First-principles data

compound & space group & case & functional & remark & result \\
\hline
ZrSnS2Te2 & Pm & sheet, 1 layer & MACE-MPA-0 (machine-learned potential) & doubtful: it includes the strain energy of another functional's geometry & heat of formation -0.72 eV/atom \\
Y3Pt2AgIn3 & P-62m & (10-10) slab, 6.7 Å film & r2SCAN+rVV10+SOC & - & E_surf 1.65 J/m² \\
Ge3Si & P2_1/m & (010) slab, 11.8 Å film, hydrogen-capped & HSE06 & - & calculated electronic band gap 1.53 eV \\
Zn4Cd3InGa4 & I4mm & - & PBEsol & - & heat of formation 0.06 eV/atom \\
Ge5Si & P21/m & - & SCAN & - & effective mass of electrons 0.11 m_e \\
Mg2MnI6 & P-31m & sheet, 2 layers & PBEsol+SOC & - & total magnetic moment per atom 0.56 μ_B/atom \\
trinickel aluminide & P6_3/mmc & (0001) slab, 8.1 Å film & PBEsol & - & vacuum work function 5.00 eV \\
MoN & P3m1 & Zn substituting for Mo, 1 in 18 & HSE06 & doubtful: it includes the strain energy of another functional's geometry & substitution energy 0.10 eV \\
Sn2Pt2S7Te & Cm & Te_Sn^{0} center (next to 5 S and 1 Te), 24-atom cell, from the pure elements & PBEsol & - & formation energy E_f 1.61 eV \\
Y3AlN & Cmcm & - & HSE12+SOC & - & density of states within about 0.4 eV of the Fermi energy 0.462 states/eV per atom \\
SnGe4S2Se3 & R3m & (11-20) slab, 3.9 Å film & r²SCAN & - & ionization potential (IP) 5.12 eV \\
Hf2S3Te & C2/m & sheet, 1 layer & HISS+SOC & doubtful: this k-mesh is coarse for a metal & ionization potential (IP) 5.58 eV \\